Task: estimate the DFT-HSE06 result for a S-for-Se substitution (site 2 of 4) in PbCd₅Se₆ (R3, no. 146) (1/24 substitution).
Answer: theoretical widest band gap in the vicinity of the Fermi level 1.280 eV and theoretical energy gap between occupied and unoccupied states 1.280 eV

Task: estimate the DFT-r2SCAN result for Cs2SrMgBi2 (P-4m2).
Answer: volume per atom 44.5 Å³/atom

Task: estimate the DFT-HSE06 result for Be substituting for In in thortveitite-type In2Ge2O7 (C2/m) (1 in 6).
Answer: theoretical widest band gap in the vicinity of the Fermi level 3.325 eV, theoretical energy gap between occupied and unoccupied states 0.175 eV, net spin magnetic moment per cell 1 μB and maximum site-projected spin moment 0.208 μB
In the lab, undoped In2Ge2O7 (C2/m) shows a band gap of 4.43 eV.

Q: What does MS0 give for Ta₂Nb₄C₃ (Cm, no. 8)?
A: The mean density of states in a window of roughly ±0.4 eV centred on EF is 0.385 states/eV per atom.

Q: What does DFT-r2SCAN give for a neutral Rh vacancy defect (5-fold site) in YRh₂As₂ (P4/nmm, no. 129) (supercell size: 30 atoms)?
A: The mean density of states in a window of roughly ±0.4 eV centred on EF is 0.511 states/eV per atom.

Task: estimate the HSE06+D3 result for InGaSe2 (C2/m).
Answer: lattice parameter a 34.26 angstrom, unit-cell parameter b 3.889 angstrom, unit cell dimension c 6.775 angstrom, calculated density 5.129 g/cm³, average distance from each atom to its closest neighbor 2.511 angstrom and β (conventional cell) 100.7 deg

Task: estimate the DFT (LDA) result for KOsOBr₄ (C2/m, no. 12).
Answer: theoretical electronic band gap 0.00 eV

Task: estimate the DFT-HSE06 result for a neutral Zr vacancy defect (site 3 of 3) in Zr₃MoSi₂ (Pmc2₁, no. 26) (vs. pure elements, 24 atoms/cell) (remark: doubtful: it includes the strain energy of another functional's geometry).
Answer: defect formation energy 3.85 eV

Q: What does DFT-r2SCAN give for a neutral S vacancy defect (next to 1 Ca, 2 Pb and 3 Sr) in Sr₂CaPbS₄ (P2/m, no. 10) (vs. pure elements, 32 atoms/cell)?
A: The defect formation energy is 4.06 eV.

Q: What does BEEF-vdW give for a Bi-for-Nb substitution in PbNbF₆ (Fm3̄m, no. 225) (1/4 substitution) (remark: doubtful: it includes the strain energy of another functional's geometry)?
A: The substitution energy E_sub is 0.98 eV.

Q: What does DFT-HSE06 give for the (110) surface of HfO2 (Pca21) (7.2 Å film)?
A: The electron affinity is 1.50 eV.
Experiment gives HfO2 (phase not stated) an electron affinity of 2.7 eV.

Q: What does DFT-PBEsol give for ordered Hg₀.₄Zn₀.₆S₀.₈Se₀.₂ (Cm, no. 8)?
A: The volume per atom is 22.0 Å³/atom.